Crystal	Space group	Functional	Remark	Enthalpy of formation [eV per atom]
ScCu5S	#123	DFT-r2SCAN	-	-0.03
ZrMgSi	#187	DFT-PBEsol	-	-0.27
KLaTi2O6	#12	DFT (LDA)	doubtful: it includes the strain energy of another functional's geometry	-3.34
In3GaAsN2Sb	Cm	DFT-HSE06	doubtful: it includes the strain energy of another functional's geometry	0.06
Rb2HSeI	#11	DFT (LDA)	doubtful: it includes the strain energy of another functional's geometry	-1.13
Na2TeBr4I2	#12	DFT-r2SCAN	-	-1.04
Ag2MgGeS2Se2	#42	AM05	-	-0.44
CdPd5As	#123	SCAN	doubtful: it includes the strain energy of another functional's geometry	-0.44